## YMnSi (space group Pnma)
DFT (r2SCAN) results
formation energy from the elements: -0.66 eV atom⁻¹

## Os on GaSb(001)
DFT (r2SCAN) results
γ_int: 1.70 J m-2

## La8Ge5Te (space group I-4)
DFT (r2SCAN) results
remark: the crystal is unstable
energy released on reaction with solid magnesium: 0.60 eV per Mg atom

## Cu3TaS4 (110) [P-43m]/Si (110) [Fd-3m] heterointerface, coincidence cell 3
r2SCAN+rVV10 with HSE06 band edges results
valence band step from Si to Cu3TaS4: -0.988 eV
conduction band step from Si to Cu3TaS4: 0.743 eV

## I4/mmm Ba4As2O(001) on Pnma LaAsTe(001)
r2SCAN+rVV10 with HSE06 band edges results
valence band step from LaAsTe to Ba4As2O: -0.0463 eV
conduction band step from LaAsTe to Ba4As2O: 0.631 eV

## Ba3SnO (110) [Pm-3m]/Cu2SnS3 (010) [Cc] interface
r2SCAN+rVV10 results
minimum interfacial distance: 3.01 Å
interfacial dipole energy: -3.16 eV

## Mg2TaN3 (space group Cmc21, orthorhombic)
DFT (r2SCAN) results
bulk modulus: 130 GPa

## Ni3FeSe4 (space group P-43m)
DFT (r2SCAN) results
shear elastic modulus: 20 GPa
E: 52 GPa

## Ta3Re/ZrO2 interface
r2SCAN with HSE06 band edges results
remark: a learned potential made the glass; doubtful
E_F − E_v at the interface: 3.94 eV

## junction between GaAs0.9375P0.0625 and Ge0.9375Sn0.0625 on a (110) Ge substrate
HSE06+SOC results
remark: this method failed a lab check: barrier for electrons
conduction band step from GaAs0.9375P0.0625 to Ge0.9375Sn0.0625: -0.122 eV

## As2Se3 (010) [P21/c]/ScPtSb (110) [F-43m] interface
r2SCAN+rVV10 results
work per unit area to separate the interface into two free surfaces: 0.992 J m-2
minimum interfacial distance: 2.59 Å
interfacial dipole energy: 0.895 eV

## CuInTe2 (001) [I-42d]/SrMg2N2 (0001) [P-3m1] interface
r2SCAN+rVV10 results
work per unit area to separate the interface into two free surfaces: 0.729 J m-2
minimum interfacial distance: 2.17 Å
interfacial dipole energy: 2.16 eV